Simulation summary

Formula & Space group & Theory & Remark & Result \\
\hline
Zn$_{3}$P$_{2}$(001) deposited on MgGeP$_{2}$(001) & - & r2SCAN+rVV10 & - & work of interfacial separation 1.23 J/m2; shortest nearest-neighbour distance across the interface 2.21 Å; interface dipole (ID) -0.884 eV \\
Pnnm NiSb2(101) on Fddd RuGa2(010) & - & r2SCAN+rVV10 & - & shortest nearest-neighbour distance across the interface 2.32 Å; interface dipole (ID) -0.325 eV \\
Rb$_{2}$Se(110) deposited on GaAs(110) & - & r2SCAN+rVV10 & - & work of interfacial separation 0.605 J/m2; shortest nearest-neighbour distance across the interface 2.45 Å; interface dipole (ID) -2.71 eV \\
hexagonal CdSe(0001)A deposited on NiTiO$_{3}$(0001) & - & r2SCAN+rVV10 & - & work of interfacial separation 0.866 J/m2; shortest nearest-neighbour distance across the interface 2.33 Å; interface dipole (ID) 0.249 eV \\
Pd$_{7}$Se$_{4}$(100) deposited on AlGaN$_{2}$(100) [wurtzite (11-20)] & - & r2SCAN+rVV10 & this method failed a lab check: work of separation & work of interfacial separation 1.81 J/m2 \\
P63/mmc Mg(0001) on P6/mmm ScB2(0001) & - & r2SCAN+rVV10 & - & work of interfacial separation 4.46 J/m2; shortest nearest-neighbour distance across the interface 2.45 Å; work function of Mg minus that of ScB$_{2}$ -1.83 eV \\
AuSn$_{4}$(110) deposited on KI(110) & - & r2SCAN+rVV10 & - & shortest nearest-neighbour distance across the interface 3.29 Å; interface dipole (ID) 0.603 eV \\
IrMg in contact with a-HfO$_{2}$ & - & DFT-r2SCAN & a learned potential made the glass & workfunction of the detached gate metal 3.42 eV; unrelaxed work of separation 2.79 J/m2 \\
Ac(100) deposited on CoS$_{2}$(100) & - & r2SCAN+rVV10 & - & work of interfacial separation 2.88 J/m2; shortest nearest-neighbour distance across the interface 2.75 Å; work function of Ac minus that of CoS$_{2}$ -2.02 eV \\
HfH$_{2}$(112) deposited on Sc$_{2}$O$_{3}$(100) & - & r2SCAN+rVV10 & - & shortest nearest-neighbour distance across the interface 1.94 Å; interface dipole (ID) 1.99 eV \\
rhombohedral Hf$_{2}$NiGa$_{3}$ & R-3m & DFT-r2SCAN & - & magnetization M 0.00 μB/atom \\
BaWO$_{4}$(001)/La$_{2}$Si$_{2}$O$_{7}$(001) interface & - & r2SCAN+rVV10 with HSE06 band edges & - & valence-band edge of BaWO$_{4}$ above that of La$_{2}$Si$_{2}$O$_{7}$ -0.0156 eV; conduction-band edge of BaWO$_{4}$ above that of La$_{2}$Si$_{2}$O$_{7}$ -0.748 eV \\
Tb(0001) deposited on Ba$_{3}$Nb$_{2}$O$_{8}$(0001) & - & r2SCAN+rVV10 & this method failed a lab check: work of separation & work of interfacial separation 1.69 J/m2 \\
YAlO$_{3}$(110)/rhombohedral Al$_{2}$O$_{3}$(01-12) interface & - & r2SCAN+rVV10 with HSE06 band edges & - & valence-band edge of YAlO$_{3}$ above that of Al$_{2}$O$_{3}$ -0.426 eV; conduction-band edge of YAlO$_{3}$ above that of Al$_{2}$O$_{3}$ -1.27 eV \\
vertical MoTe$_{2}$/PtSeTe heterostructure of monolayers & - & r2SCAN+rVV10 with HSE06 band edges & - & conduction-band edge of MoTe$_{2}$ above that of PtSeTe -0.0652 eV \\
ScPt(110) deposited on KH(100), lattice match 2 & - & r2SCAN+rVV10 & this method failed a lab check: work of separation & work of interfacial separation 0.634 J/m2 \\